First-principles data

When the model's only Zr atom bonded to four O and two Pt in the amorphous ZrO2 in a stack of amorphous ZrO2 layer contacted on both sides by Pt(111) is calculated with PBEsol on r2SCAN geometries (remark: atoms' shifts narrowly missed their lab check; one small model of the interface; the shift's zero is unsure by a few tenths of an eV), the initial-state Zr 3d binding-energy shift (relative to the mean line 3 to 5.5 Å from the metal in the amorphous ZrO2) is -0.27 eV.